crystal	symmetry	method	result
VNb4O12	P1	r2SCAN+U	mean Bader basin volume V_Bader of Nb 9.3 Å^3; mean Bader basin volume V_Bader of V 7.1 Å^3; mean Bader basin volume V_Bader of O 14.2 Å^3
ZnMg31O32	Pm-3m	r2SCAN	mean Bader basin volume V_Bader of Mg 4.4 Å^3; mean Bader basin volume V_Bader of Zn 8.5 Å^3; mean Bader basin volume V_Bader of O 14.0 Å^3
NpKRb2F8	I-4m2	r2SCAN+U	mean Bader basin volume V_Bader of Rb 24.9 Å^3; mean Bader basin volume V_Bader of K 19.8 Å^3; mean Bader basin volume V_Bader of Np 14.2 Å^3; mean Bader basin volume V_Bader of F 15.6 Å^3
Y4NiSn8	Pmm2	r2SCAN	mean Bader basin volume V_Bader of Y 17.3 Å^3; mean Bader basin volume V_Bader of Ni 16.6 Å^3; mean Bader basin volume V_Bader of Sn 29.9 Å^3
AgTlS3	Pnma	r2SCAN+rVV10	mean Bader basin volume V_Bader of Tl 27.3 Å^3; mean Bader basin volume V_Bader of Ag 22.1 Å^3; mean Bader basin volume V_Bader of S 23.1 Å^3
Ba2SbTeSe5	Cmc21	r2SCAN+rVV10	mean Bader basin volume V_Bader of Ba 28.0 Å^3; mean Bader basin volume V_Bader of Sb 23.4 Å^3; mean Bader basin volume V_Bader of Te 30.1 Å^3; mean Bader basin volume V_Bader of Se 34.3 Å^3
GaIrTiSc	P4mm	r2SCAN	mean Bader basin volume V_Bader of Sc 11.1 Å^3; mean Bader basin volume V_Bader of Ti 9.9 Å^3; mean Bader basin volume V_Bader of Ir 24.3 Å^3; mean Bader basin volume V_Bader of Ga 21.1 Å^3
Li3SmTe3	R-3	r2SCAN+rVV10	mean Bader basin volume V_Bader of Li 4.0 Å^3; mean Bader basin volume V_Bader of Sm 20.0 Å^3; mean Bader basin volume V_Bader of Te 54.3 Å^3
C2H8Ag2ClN5O3S2	P-1	r2SCAN+rVV10	mean Bader basin volume V_Bader of Cl 28.4 Å^3
ScYSe3	Pnma	r2SCAN	mean Bader basin volume V_Bader of Y 15.6 Å^3; mean Bader basin volume V_Bader of Sc 10.5 Å^3; mean Bader basin volume V_Bader of Se 31.8 Å^3
Ga2Cu5Ir	Pbam	r2SCAN	mean Bader basin volume V_Bader of Ir 18.3 Å^3; mean Bader basin volume V_Bader of Cu 11.6 Å^3; mean Bader basin volume V_Bader of Ga 11.9 Å^3
Ag2Pt7Sr3	R-3m	r2SCAN	mean Bader basin volume V_Bader of Sr 17.1 Å^3; mean Bader basin volume V_Bader of Pt 21.5 Å^3; mean Bader basin volume V_Bader of Ag 17.6 Å^3
NaFe2Mo3O12	P-1	r2SCAN+U	mean Bader basin volume V_Bader of Na 8.9 Å^3; mean Bader basin volume V_Bader of Fe 8.4 Å^3; mean Bader basin volume V_Bader of Mo 11.1 Å^3; mean Bader basin volume V_Bader of O 16.8 Å^3
Ag3PtSr2	Cm	r2SCAN	mean Bader basin volume V_Bader of Sr 19.5 Å^3; mean Bader basin volume V_Bader of Pt 30.3 Å^3; mean Bader basin volume V_Bader of Ag 25.5 Å^3
Au6InAl	C2/m	r2SCAN	mean Bader basin volume V_Bader of Au 20.4 Å^3; mean Bader basin volume V_Bader of In 15.7 Å^3; mean Bader basin volume V_Bader of Al 6.8 Å^3
NpAg2Rb2Te4	C2/m	r2SCAN+rVV10	mean Bader basin volume V_Bader of Rb 28.9 Å^3; mean Bader basin volume V_Bader of Ag 22.1 Å^3; mean Bader basin volume V_Bader of Np 22.2 Å^3; mean Bader basin volume V_Bader of Te 43.2 Å^3
Ga5Ir6Co	Immm	r2SCAN	mean Bader basin volume V_Bader of Co 9.7 Å^3; mean Bader basin volume V_Bader of Ir 17.7 Å^3; mean Bader basin volume V_Bader of Ga 9.6 Å^3
C14H11AgN6O3	P-1	r2SCAN+rVV10	mean Bader basin volume V_Bader of Ag 20.9 Å^3; mean Bader basin volume V_Bader of C 9.7 Å^3; mean Bader basin volume V_Bader of O 15.8 Å^3; mean Bader basin volume V_Bader of N 12.5 Å^3; mean Bader basin volume V_Bader of H 5.3 Å^3
K3AtBr2	P-3m1	r2SCAN+rVV10	mean Bader basin volume V_Bader of K 22.5 Å^3; mean Bader basin volume V_Bader of At 64.3 Å^3; mean Bader basin volume V_Bader of Br 49.3 Å^3
ScCaKBr6	P-31c	r2SCAN+rVV10	mean Bader basin volume V_Bader of K 22.0 Å^3; mean Bader basin volume V_Bader of Ca 13.7 Å^3; mean Bader basin volume V_Bader of Sc 10.4 Å^3; mean Bader basin volume V_Bader of Br 41.9 Å^3
ZnRhMg	Amm2	r2SCAN	mean Bader basin volume V_Bader of Mg 5.4 Å^3; mean Bader basin volume V_Bader of Rh 23.8 Å^3; mean Bader basin volume V_Bader of Zn 14.5 Å^3
Sn2ZnMg2Y	Pmc21	r2SCAN	mean Bader basin volume V_Bader of Y 17.6 Å^3; mean Bader basin volume V_Bader of Mg 8.5 Å^3; mean Bader basin volume V_Bader of Zn 19.9 Å^3; mean Bader basin volume V_Bader of Sn 42.9 Å^3
Fe11VLa	Imm2	r2SCAN	mean Bader basin volume V_Bader of La 19.6 Å^3; mean Bader basin volume V_Bader of V 11.3 Å^3; mean Bader basin volume V_Bader of Fe 13.5 Å^3
In4Au4La3	Immm	r2SCAN	mean Bader basin volume V_Bader of La 23.4 Å^3; mean Bader basin volume V_Bader of Au 28.6 Å^3; mean Bader basin volume V_Bader of In 21.8 Å^3